crystal & space group & system & functional & remark & net spin moment [μB per atom] \\
\hline
Pt6Mn5Fe & C2/m, no. 12 & in the Ni6Mn5Fe lattice & HSE06 & doubtful: it relaxed to a cell whose proportions differ from the given one's by over 8% & 2.17 \\
MnCo2Cu4Pt & Fmm2, no. 42 & - & PBEsol & - & 0.92 \\
KMnSb & P4/nmm, no. 129 & - & LDA & - & 0.00 \\
Fe2PtNi5 & Cmmm, no. 65 & +1.5% equibiaxial strain in (001), other strain components zero & WC & - & 1.21 \\
NaTbS2 & R-3m & - & PBEsol & - & 1.50 \\
SrCaZrVO6 & F-43m, no. 216 & - & vdW-DF-C09 & - & 0.10 \\
CaCoNiGe2 & I-4m2, no. 119 & -3% biaxial strain parallel to (001) & LDA & - & 0.00 \\
Fe3Cu3C2 & R32, no. 155 & - & r²SCAN & - & 0.65 \\
Mn2RuGa3 & P4/mmm, no. 123 & - & LDA (VWN) & - & 0.00 \\
Co2Pt4AuPd & P4mm, no. 99 & - & PBEsol & - & 0.65 \\
NpSi2 (neptunium disilicide) & C2/c, no. 15 & +1.2% [010] uniaxial strain & LDA & - & 0.00 \\
RuRhCo6 & Pmm2 & - & PBEsol & - & 1.10 \\
SrCuTeO6 & P-31m & - & PBEsol+SOC & - & 0.06 \\
Ti2Cr2CN3 & Cmm2, no. 35 & - & PBEsol & - & 0.00 \\
CoNi5 & Cmmm, no. 65 & - & PBEsol & - & 0.80 \\
Mn6PtPd & Fm-3m, no. 225 & - & v2-sregTM & - & 0.64 \\